Simulation summary

- monoclinic In2CaSr2Sb4 (space group #12): DFT (r2SCAN) ΔHf -0.82 eV/atom
- hexagonal CdZnFr2As2 (space group #187), 1/1 SL: HSE12s elastic modulus C44 10.86 GPa, isotropic Poisson ratio (VRH) 0.251, longitudinal sound velocity vl (polycrystalline) 2.852 km s⁻¹, transverse elastic wave velocity in the polycrystal 1.643 km s⁻¹, ΘD (elastic) 166.8 K
- orthorhombic Ru2MoTaSi2 (space group #25), 2/2 SL: PET-OMat-S (machine-learned potential) ΔHf -0.42 eV/atom
- orthorhombic Cu2PbO3 (space group #59): hybrid DFT (HSE06) (remark: doubtful: it relaxed to a cell whose proportions differ from the given one's by over 8%) ΔHf -0.56 eV/atom